{"compound": "an O vacancy in amorphous In-Zn oxide (In:Zn = 1:1)", "method": "r2SCAN meta-GGA", "remark": "a learned potential made the glass; not checked against measurements", "standard deviation over samples of the long-range migration barrier from the deepest site (charge +2) [eV]": 0.15}